DFT results

We ran r2SCAN meta-GGA on a freestanding (110) thin film (t = 0.65 nm) of cubic ZrN in Fm-3m (4 ML, T = 300 K, I ∥ [1-10], atomic-sphere projection) (remark: magnetic here, unlike the bulk, perhaps spuriously; functionals differ widely on its moments) and found that its relative contribution of atomic layer 1 from the top (zirconium and nitrogen) to the ballistic conductance is 30.8 % and its relative contribution of atomic layer 2 from the top (zirconium and nitrogen) to the ballistic conductance is 19.2 %.
We ran r2SCAN molecular dynamics on the recoil ejection of Mo from the surface of bare Mo(211) surface (kick along the outward normal to the Mo atom, which has 8 Mo-Mo bonds to the surface and is outermost, 0.97 nm² cell at 0 K) (remark: this method missed its lab check on differences between elements' cohesive energies) and found that its Eth for recoil ejection is 7.12 eV and its threshold recoil energy / frozen-atom removal energy is 1.04.
When the gas-phase dissociative ionization e⁻ + ZrCl2(NEtMe) → ZrCl(NEtMe)⁺ (rearranged) + Cl + 2 e⁻ is calculated with PBE0-D3(BJ)//ωB97X-D3(BJ) (remark: not checked against measurements), the thermochemical threshold Eth(0 K) is 11.18 eV.
We ran HSE06 hybrid DFT on a lattice vacancy (V_C) in diamond (C) (charge -1, spin 3/2, about Td symmetry, nucleus: C with 3 C at 1.50 Å, with the most spin, mean of 4 alike) and found that its isotropic HFCC for ¹³C is 94.5 MHz, its axial component b of the carbon-13 hyperfine tensor (A∥ = a + 2b) is 21.0 MHz, its site spin magnetisation (Voronoi-cell integration) is 0.590 electrons, its integrated s spin density inside the atomic PAW sphere is 0.049 electrons and its local p-channel spin population (PAW-sphere projection) is 0.344 electrons.
We ran RPBE//rev-vdW-DF2 on the reaction cyclo[CH(SiH3)CHCHCHCH]* → (Cp)* + SiH3* on Ni-terminated δ-Ni2Si(100) (axes b < a < c) (remark: it probably has a faster way to split) and found that its activation barrier relative to the adsorbed reactant is 1.10 eV and its transition-state level on the energy profile, with the gas-phase reactant as zero is -0.48 eV.
We ran LAK on r2SCAN geometries on an O atom (bonded to 2 In and 2 Zn; 3.03 Å from the defect) at an O vacancy (charge 0; the missing O was bonded to 4 In; nearest metals In at 1.8 Å, In at 2.0 Å, In at 2.8 Å, In at 2.8 Å and In at 3.7 Å) in amorphous ternary oxide containing indium and zinc in a mole ratio of 5 to 1 (remark: such values missed their lab check; a learned potential made the glass; the structure isn't a minimum in HSE06; it may ionize in a larger cell; includes a lasting rearrangement of the glass) and found that its ¹⁷O quadrupolar coupling constant C_Q is -1.58 MHz.
When a Zn atom (bonded to 4 O; 3.18 Å from the defect) at interstitial H (charge -1; as H on metal; nearest metals Zn at 1.6 Å, Zn at 1.7 Å, Zn at 3.2 Å, Zn at 3.2 Å and Zn at 3.2 Å) in amorphous Ga-Zn oxide (Ga:Zn = 1:5) is calculated with HSE06 on r2SCAN geometries (remark: such values missed their lab check; a learned potential made the glass; usually not the lowest form at this charge), the C_Q (e²qQ/h) of ⁶⁷Zn is -24.2 MHz.
We ran ωB97M-V//r2SCAN+rVV10 on the reaction AlCH3(g) + H* → AlH(CH3)* (insertion in a surface bond) at a surface Si atom on H-saturated 4H-SiC(0001) (cell cross-section 0.98 nm² parallel to the surface) (remark: not checked against measurements) and found that its energy of adsorption before reaction, with negative values for bound states is -0.25 eV and its energy of the product relative to the separated reactants is -1.21 eV.
We ran HSE06 (relaxed in HSE06) on substitutional N at the O site in low-density amorphous InGaZnO₄ (ρ = 5.53 g/cm³) (where the host O had one 1.98 Å bond to Zn and three bonds to In of 2.15, 2.40 and 2.40 Å) (remark: a learned potential made the glass; not checked against measurements, and a related check on crystals missed; one site in one model) and found that its effective correlation energy U_eff is -0.62 eV.
When the reaction Zr(hfac)* + 3 F* → Zr vacancy + ZrF3(hfac)(g) at a top Zr atom (originally bonded to 6 F) on β-ZrF4(100) (1.54 nm² cell) is calculated with rev-vdW-DF2//r2SCAN+rVV10 (remark: not checked against measurements), the desorption energy of the volatile etch product is 2.99 eV.
We ran ωB97X-D3(BJ) on gaseous AsBr3⁺ (doublet, cation of: arsenic tribromide) and found that its vibrational zero-point energy is 0.084 eV.
We ran optB88-vdW//r2SCAN+rVV10 on tricarbonyl(cycloheptatriene)molybdenum adsorbed on a full inhibitor layer of (dimethylamino)trimethylsilane (bound by SiMe3(NMe2) + H* → SiC3H9* + C2H7N; 2.7 per nm²), less one molecule per cell, on amorphous Al₂O₃ surface with an OH density of 7.2 nm⁻² (cell footprint 1.11 nm²) (remark: not checked against measurements; one patch of a glass that a learned potential made; the slab has a lower form) and found that its molecular ΔE_ads (negative for binding) is -1.19 eV.
We ran B2GP-PLYP-D3(BJ)//ωB97X-D3(BJ) on the unimolecular gas-phase decomposition of Ni(CO)(PH₃) to Ni(PH₃) + CO (remark: not checked against measurements) and found that its bond dissociation energy at 0 K is 2.47 eV.
When the potassium–niobium neutral-atom pair in isolation (lowest-energy state found, with respect to the isolated atoms) is calculated with scalar-relativistic PBE0 (remark: not checked against measurements), the interaction energy ΔE_int at 0.25 Å is 8362.9 eV, the interaction energy ΔE_int at 0.3 Å is 5518.7 eV, the interaction energy ΔE_int at 0.35 Å is 3848.6 eV, the interaction energy ΔE_int at 0.4 Å is 2672.3 eV, the interaction energy ΔE_int at 0.45 Å is 1904.3 eV and the interaction energy ΔE_int at 0.5 Å is 1402.3 eV.
We ran one-shot HSE06 on r2SCAN+rVV10 orbitals and geometries on a slab model of the tetragonal ZrO₂ (100) surface (P42/nmc, free-standing, 3 cation layers) (indices in the a, b, c = 3.6, 3.6, 5.2 Å setting, adsorbate-free) (remark: not checked against measurements; the film left that phase as it relaxed, and what it became depends on the search) and found that its surface excess energy per unit area relative to the parent crystal, averaged over both sides is 1.225 J/m2 and its relative energy with the bulk monoclinic (P21/c) phase set to zero is 1050.1 meV per cation.
When tetrakis(dimethylamido)hafnium adsorbed on a full inhibitor layer of (dimethylamino)trimethylsilane (bound by SiMe3(NMe2) → SiC5H14N* + ½ H2; 1.9 per nm²) on bare Ru(0001) surface (cell footprint 1.57 nm²) is calculated with r2SCAN+rVV10 (remark: not checked against measurements), the molecular ΔE_ads (negative for binding) is -0.71 eV.